First-principles data

At the LAK level, a neutral iridium-site vacancy in CaFeIrP₂ (I4̄m2, No. 119) (25-atom cell) shows a density of states within about 0.4 eV of the Fermi level of 0.401 states/eV per atom.
At the rev-vdW-DF2 level, a neutral nitrogen-site vacancy (next to 6 Hf) in Hf₃MgN₄ (Pm3̄m, No. 221) (32-atom cell, from the pure elements) (remark: doubtful: it includes the strain energy of another functional's geometry) shows a formation energy of 4.22 eV.
At the DFT (LDA) level, ordered Ga₂Se₀.₅S₀.₅Te₂ (Cm, No. 8) (remark: doubtful) shows a hole mass (harmonic mean over directions) of 0.357 m_e.
At the DFT-r2SCAN level, a platinum substitutional on nickel in AlNiS₂ (I4̄2d, No. 122) (25% Pt) shows a lattice constant c of 10.45 Å, a mean distance from the doped site to its 4 nearest neighbours of 2.475 Å and a change in volume per atom of 3.681 %.